DFT results

AgInBi$_2$ (space group Immm, no. 71), -1% biaxial strain in the (001) plane / DFT (PBE) / longest Bi–neighbour distance in the first coordination sphere: 3.505 Å / strain perpendicular to the (001) plane: 1.375 %
Ba$_2$BiTaO$_6$ (space group C2/m, no. 12), -1% biaxial strain in the (001) plane / DFT (PBEsol) / longest Bi–neighbour distance in the first coordination sphere: 2.335 Å / strain perpendicular to the (001) plane: 1.007 %